Calculated properties

ReSi5N8 [P1, no. 1], far pair / HSE06 / theoretical widest gap near the Fermi level 1.473 eV / theoretical gap between filled and empty levels 1.473 eV / net spin moment of the cell 2 μB / largest spin moment on one atom 0.501 μB